(01-12) surface of InF3, ligand transfer F* + SiCl3(CH3) → Cl* + SiFCl2(CH3), which hands Cl to a top In atom (originally bonded to 6 F), 1.17 nm² surface cell / r2SCAN+rVV10 / d(Cl–In) of the new bond in the product 2.55 Å